Simulation summary

Ga$_2$Mg$_5$Ca (100) (#71), film 10.1 angstroms in thickness; r²SCAN; calculated band gap: 0.0 eV